Computed values

HLE17 predicts that K2CAs2 (C2/m) (remark: doubtful) has a directional harmonic mean hole mass ⟨1/m<sub>h</sub>*⟩⁻¹ of 1.966 m_0.
SOGGA11 predicts that YHfTaO6 (P-31c) (remark: doubtful) has a directional harmonic mean hole mass ⟨1/m<sub>h</sub>*⟩⁻¹ of 3.417 m_0.